DFT results

| Crystal | Space group | System | Method | Remark | ω_max(Γ) [cm^-1] |
|---|---|---|---|---|---|
| RhNb | Pm3̄m | constrained to the MnRh lattice | r²SCAN | without LO-TO splitting | 155 |
| IrEuGe₂ | R3̄m | - | GGA-PBEsol | doubtful: differences from other cells or methods may come from unequal k-meshes, smearings or other settings; without LO-TO splitting | 214 |
| HgCu₂SiSTe₂Se | Cm | +1.2% shear, axes [001] and [010] | PET-OMat-S (machine-learned potential) | without LO-TO splitting | 439 |
| AuCuGa2O4 | P-6m2 | - | r²SCAN | without LO-TO splitting | 743 |